DFT results

When the conversion of H2O* + O* into 2 OH* on the Rh(100) slab is calculated with optB88-vdW//rev-vdW-DF2 (remark: not checked against measurements), the ΔE_r (each adsorbed species calculated separately) is -0.37 eV.